First-principles data

r²SCAN gives B on Ga's site at the Ga core of the 30° Shockley partial in GaAs (space group F-43m) (Burgers vector 1/6⟨112⟩, line along ⟨110⟩, glide plane (111), core structure: glide set, with its core atoms paired along the line, one defect per 16.0 Å of line) a distance between B and its closest neighboring atom at the core, charge 0 of 2.12 Å, a q_Löwdin(B) at the dislocation core, defect charge q = 0 of -0.40 e, a lowest-energy site to core center distance (q = 0) of 4.1 Å and an excess Voronoi cell volume in the defect-free core at its preferred segregation site (charge state 0) of -4.7 %.
r²SCAN predicts that substitutional B on the C site at the Si-core 90° Shockley partial in silicon carbide (space group F-43m) (Burgers vector 1/6⟨112⟩, line along ⟨110⟩, glide plane (111), core structure: glide set, with the double-period reconstruction, one defect per 12.3 Å of line) has a distance between B and its closest neighboring atom at the core, charge +1 of 1.88 Å, a q_Löwdin(B) at the dislocation core, defect charge q = +1 of -0.93 e, a lowest-energy site to core center distance (q = +1) of 0.4 Å and an excess Voronoi cell volume in the defect-free core at its preferred segregation site (charge state +1) of 2.5 %.